First-principles data

the gas-phase dissociation Ru(CO)3(OH2) → Ru(CO)3 + H2O; B2GP-PLYP-D3(BJ)//ωB97X-D3(BJ) (remark: not checked against measurements); BDE at 0 K 1.03 eV
the reaction CHOH* → HCO* + H* on Si-terminated NiSi2(111); harmonic transition-state theory on r2SCAN+rVV10//rev-vdW-DF2 (remark: the same calculation in rev-vdW-DF2 missed its lab check on barriers); decadic logarithm of the forward rate coefficient in s⁻¹ at 200 °C 10.0; decadic logarithm of the forward rate coefficient in s⁻¹ at 300 °C 10.5; decadic logarithm of the forward rate coefficient in s⁻¹ at 400 °C 10.9; log10 kb (s⁻¹ per site, unit coverages) at 300 °C 5.2
amorphous mixed oxide of indium, gallium and zinc in the atomic proportions 2:2:1, O atom (of a hydroxyl; neighbours Ga at 1.96 Å (which has 5 O), In at 2.37 Å (5 O), In at 2.40 Å (6 O); H at 0.976 Å; 0.98 Å from the defect) at interstitial H (charge +1; as a hydroxyl; nearest metals Ga at 2.4 Å, In at 2.6 Å, In at 2.7 Å, In at 3.0 Å and Ga at 3.3 Å), broadening = 1 eV, energy calibrated to expt. ZnO peak; r2SCAN with half a core hole (remark: such values missed their lab check; a learned potential made the glass; includes a lasting rearrangement of the glass); leading-edge position of the O K-edge XAS at σ_abs = 0.25 Mb 533.50 eV; centroid energy of the O K-edge absorption spectrum between 528 and 548 eV 539.91 eV; location of the 1st of 5 maxima in the O K-edge absorption cross-section 536.0 eV; photon energy of O K-edge absorption peak 2 of 5 537.3 eV; oxygen K-edge NEXAFS peak position (3rd peak out of 5) 540.0 eV; O K-edge NEXAFS peak position (4th of 5) 542.1 eV
F on O's site in amorphous Ga-Zn oxide (Ga:Zn = 1:5), at an O site originally bonded to Ga at 1.82 Å, Zn at 1.94 Å, Zn at 2.07 Å, Zn at 2.11 Å, Fermi level at the conduction band minimum, against ½F2 and ½O2; HSE06 (remark: a learned potential made the glass; not checked against measurements; one site in one model; the ion has left its site, so it's more like an interstitial near a neutral vacancy); E^f (q = -1) 0.53 eV
gas-phase addition reaction of MoO2Br2 with H2 giving Mo(OH)2Br2; transition-state theory with Eckart tunneling on PBE0-D3(BJ)//ωB97X-D3(BJ) (remark: not checked against measurements; needs a change of spin, so may be far slower; may be far slower at low pressure; a path in another spin may be far faster); log10 of the singlet-channel high-pressure limiting rate coefficient in cm³ molecule⁻¹ s⁻¹ at 100 °C -37.6; log10 of the singlet-channel high-pressure limiting rate coefficient in cm³ molecule⁻¹ s⁻¹ at 200 °C -33.3; log10 of the singlet-channel high-pressure limiting rate coefficient in cm³ molecule⁻¹ s⁻¹ at 300 °C -29.9; log10 of the singlet-channel high-pressure limiting rate coefficient in cm³ molecule⁻¹ s⁻¹ at 400 °C -27.4
Ru(EtCp)(dmpd) adsorbed on Ru(0001) precovered with 7.5 O per nm², 1.59 nm² cell, dmpd: 2,4-dimethylpentadienyl; rev-vdW-DF2; nearest surface Ru distance from adsorbate C 2.31 angstrom; max. Ru-C bond length (adsorbate) 2.35 angstrom; longest intra-adsorbate C-C bond length 1.53 angstrom; Ru–H bond length in the adsorbate 1.99 angstrom; C–H bond length in the adsorbate 1.14 angstrom
one added water molecule (whole or as two hydroxyls) in amorphous In-Zn oxide (In:Zn = 5:1), at a site beside a void where it rests at charge 0 as two hydroxyls, with O bonded to In at 2.12 Å, In at 2.12 Å, In at 2.19 Å, and O bonded to Zn at 2.13 Å, Zn at 2.15 Å, In at 2.16 Å; DD-PBE0 (remark: a learned potential made the glass; not checked against measurements, and a related check on crystals missed; one site in one model); ΔE(molecule → 2 OH) -0.51 eV
wurtzite GaN, pair made of Sc replacing Ga and Mg replacing Ga, charge -1, Cs symmetry, local vibrational mode: the highest of 3, in a phonon gap; r²SCAN (remark: its lab check passed, but had no case like this); harmonic vibrational frequency 382 cm^-1; harmonic wavenumber ν̃ of the ²⁶Mg-labelled defect (²⁶Mg replacing ²⁴Mg) 376 cm^-1
amorphous In-Ga-Zn oxide (In:Ga:Zn = 1:3:2), Zn atom (bonded to 3 O; to 5 O without the defect; 2.42 Å from the defect) at interstitial H (charge -1; as H on metal; nearest metals Ga at 1.6 Å, Ga at 2.4 Å, Zn at 2.4 Å, Ga at 2.8 Å and Zn at 2.9 Å); HSE06 on r2SCAN geometries (remark: such values missed their lab check; a learned potential made the glass; usually not the lowest form at this charge; includes a lasting rearrangement of the glass; the sign means little, as η is near 1); electric quadrupole interaction constant C_Q(⁶⁷Zn) 44.7 MHz
amorphous SiO2 with 4.1 OH per nm², reaction EtOH → OEt* + H* (by O-H scission, opening one of the surface's Si-O bonds; EtOH = ethanol), 1.45 nm² cell, gas at 10 Pa; transition-state theory on rev-vdW-DF2//r2SCAN+rVV10 (remark: this method missed its lab check on sticking probabilities; a lower path may exist; one patch of a glass that a learned potential made; the product can fall back, so it assumes a further step that takes 1 s; the slab has a lower form; with estimated vibrations); log10 of the net rate per site in s⁻¹ at 150 °C, for this reaction in the absence of competing ones -4.8; log10 of the net rate per site in s⁻¹ at 250 °C, for this reaction in the absence of competing ones -6.2; log10 of the net rate per site in s⁻¹ at 350 °C, for this reaction in the absence of competing ones -7.3; log10 of the net rate per site in s⁻¹ at 450 °C, for this reaction in the absence of competing ones -8.0
wurtzite-type AlN with magnesium substituted on 16.7% and hafnium on 16.7% of the cation sites, (0001) film, -3% biaxial strain, one Al32Mg8Hf8N48 SQS; LDA (remark: the same calculation in HSE06 missed its lab check); theoretical bandgap energy (counting any defect levels) 2.11 eV
substitutional N on the O site at the 90° head-to-tail (011) domain wall of orthorhombic Pca2_1 HfO2, a twin that exchanges b and c, by the operation (a,c,b), charge -1, defect at (0.25, 0.75, 0.25) of the non-polar parent's cell, O site 3-fold in one domain and 4-fold in the other, one defect per 74 Å² of wall, wall moving with oxygen staying in its cation tetrahedron; PBEsol on r2SCAN+rVV10 geometries (remark: not checked against measurements); barrier to domain-wall motion in the defect-free reference, same wall area 0.079 eV
subsurface interstitial H under the Sc-terminated ScSi(010) surface, axes c < a < b, 1.7 H atoms/nm², most stable site up to 2.15 Å deep; rev-vdW-DF2; lowest of three vibrational eigenfrequencies with only the H atom free to move 572 cm^-1; H local vibrational mode (LVM) frequency, middle of three, host frozen 1218 cm^-1; H local vibrational mode (LVM) frequency, highest of three, host frozen 1261 cm^-1
fluorine interstitial (F_i) in low-density amorphous InGaZnO4, density 4.75 g/cc, fluoride site at q = -1, F–In bond lengths 2.17 and 2.25 Å, Fermi level at the CBM, referenced to ½F2; HSE06 (relaxed in HSE06) (remark: a learned potential made the glass; not checked against measurements; one site in one model); E^f (q = -1) -3.30 eV
surface reaction CH2C(O)O_ads → CHC(O)O_ads + H_ads on single-crystal Mo(110); rev-vdW-DF2 (remark: this method missed its lab check); activation barrier relative to the adsorbed reactant 1.12 eV
dissociation of adsorbed CH3OH into adsorbed CH3 and OH on the Al-terminated Al3Ti(110) surface; r2SCAN+rVV10//rev-vdW-DF2 (remark: the same calculation in rev-vdW-DF2 missed its lab check; may include the slab's own magnetism); activation barrier relative to the adsorbed reactant 1.14 eV; Ea,app (from the gas-phase reactant) 0.37 eV